Simulation summary

With HSE06, we obtain for a Ge vacancy near the interface of SiO2 on Si0.75Ge0.25(110) strained to Si (2.9 Å into the Si0.75Ge0.25 from interface 1, at a site bonded to 1 Ge + 3 Si) (remark: one site in one model; not converged with the cell's size; this method missed its lab check) a vertical level above valence band of Si0.75Ge0.25 (charge 0 to -1) of 0.68 eV, a relaxation energy after the vertical transition (charge 0 to -1) of 0.19 eV, a vertical level above valence band of Si0.75Ge0.25 (charge -1 to 0) of 0.34 eV, a relaxation energy after the vertical transition (charge -1 to 0) of 0.15 eV and a mass-weighted displacement ΔQ between the charge states (0/-1) of 2.7 amu^½ Å.
With HSE06, we obtain for N on Si's site near the interface of pseudomorphic Si0.75Ge0.25 on Si(001) (interface 1, 2.4 Å into Si0.75Ge0.25, 4×Si coordination) (remark: one site in one model; this method missed its lab check) a vertical level above valence band of Si0.75Ge0.25 (charge 0 to -1) of 0.79 eV, a relaxation energy after the vertical transition (charge 0 to -1) of 0.19 eV, a vertical level above valence band of Si0.75Ge0.25 (charge -1 to 0) of 0.30 eV, a relaxation energy after the vertical transition (charge -1 to 0) of 0.29 eV and a mass-weighted displacement ΔQ between the charge states (0/-1) of 2.3 amu^½ Å.